DFT results

Within r²SCAN+rVV10, WCl₅ on β-Si₃N₄(0001) (6.0 F/nm², 6.0 NH/nm²) (molecular adsorbate, areal density 0.67 nm⁻²) is found to have a minimum W-F distance between adsorbate W and surface F of 2.36 Å, a d_min(H···Cl) for N-H···Cl hydrogen bonds donated by the surface of 2.59 Å and a largest W-Cl bond length change upon adsorption of 0.096 Å.
W(NtBu)2(NMe2)2 adsorbed on fluorinated β-Ga2O3(010), with 2.9 terminal F and 8.7 bridging F per nm² (molecular adsorbate, areal density 0.49 nm⁻²) was studied in r²SCAN+rVV10 (remark: the surface is metastable, as it has a lower form), where its minimum W-F distance between adsorbate W and surface F equals 2.20 Å, its minimum N-Ga distance between adsorbate N and surface Ga equals 2.05 Å, its largest W-N bond length change upon adsorption equals 0.171 Å, its largest C-N bond length change upon adsorption equals 0.053 Å and its largest C-H bond length change upon adsorption equals -0.013 Å.